Q: What does r2SCAN give for B solute at the Σ9(114)[1-10] STGB in bcc Mo (0.84 nm² per solute atom) (remark: only its sign was checked against measurements)?
A: The Rice-Wang strengthening energy per solute atom (positive = strengthening, negative = embrittling), solute in its most stable site on either fracture surface is 0.45 eV and the change in work of separation per unit area (solute at its most stable site on either fracture surface) is 0.09 J/m2.

Task: estimate the RPBE result for Ti at the Σ11 (113)[1-10] symmetric tilt grain boundary of fcc Cu (0.85 nm² per solute atom) (remark: only its sign in r2SCAN was checked against measurements).
Answer: Rice-Wang strengthening energy per solute atom (positive = strengthening, negative = embrittling), solute in its most stable site on either fracture surface -0.06 eV